First-principles data

PBEsol on r²SCAN+rVV10 geometries predicts that BaZrO3 crystallized in a perovskite lattice ((001) film at +1% biaxial strain, space group Fmmm, pseudocubic axes a ≤ b) (remark: not checked against measurements; its symmetry isn't settled) has a mean Born effective charge of Ba along a of 2.75 e, a mean Born effective charge of Ba along b of 2.73 e, a mean Born effective charge of Ba along c of 2.73 e, a mean Born effective charge of Zr along a of 6.06 e, a mean Born effective charge of Zr along b of 6.04 e and a mean Born effective charge of Zr along c of 6.22 e.